Crystal; Symmetry; System; Functional; Remark; Maximum atomic displacement in the host lattice [Å]
Ta2WSe4Te2; P3m1; neutral B interstitial, 36-atom cell; r2SCAN+rVV10; -; 0.255
ZrV4Mo; F-43m, #216; neutral missing vanadium atom, supercell size: 24 atoms; r2SCAN; -; 0.176
Ca2OsInO6; P21/c; neutral F interstitial, 40-atom cell; r2SCAN; not the ground state; 0.653
Au5Cu; P-62m, #189; neutral interstitial O, supercell size: 36 atoms; r2SCAN; -; 0.453
Cd2InSbO6; R3, #146; neutral interstitial H, supercell size: 30 atoms; r2SCAN; -; 0.756
ZrPtIn5; P4/mmm, #123; neutral native In interstitial, supercell size: 28 atoms; r2SCAN; -; 0.193
Y3Pd2; P4/mbm; neutral Y interstitial, 30-atom cell; r2SCAN; doubtful: a label or description may not fit the structure that was computed; 2.569
Ca2PtNiN; P4/mmm; neutral Ca vacancy, 30-atom cell; r2SCAN; -; 0.255
KNbO3; Amm2; neutral F interstitial, 30-atom cell; HSE06; -; 1.420
ScCu2Zn10; P-1, #2; neutral interstitial C, supercell size: 26 atoms; r2SCAN; -; 0.223
MgCd2Zn3S6; Cm, #8; neutral interstitial F, supercell size: 36 atoms; r2SCAN; -; 0.386
Ba4LaSn3O12; Im-3m, #229; neutral interstitial Ar, supercell size: 40 atoms; PBEsol; -; 0.546
Ga5AlN5As; P3m1; neutral Al interstitial, 48-atom cell; PBEsol; -; 1.932
Pb6S2SeTe3; C2, #5; neutral native Te interstitial, supercell size: 36 atoms; HSE06; -; 1.134
CuSn2SeS3; R-3m, #166; neutral interstitial C, supercell size: 28 atoms; PBEsol; -; 1.507
WPt6Ni; P4/mmm; neutral B interstitial, 32-atom cell; r2SCAN; -; 0.115